| crystal | case | theory | remark | effective correlation energy U [eV] |
|---|---|---|---|---|
| nitrogen substituting for oxygen in amorphous InGaZnO4 generated with a cooling rate of 270 K/ps | oxygen position formerly bound to one gallium (1.82 Å) and two indium atoms (2.14, 2.32 Å) | DD-PBE0 | a learned potential made the glass; not checked against measurements, and a related check on crystals missed; a single hole may be bound too weakly; one site in one model | -0.70 |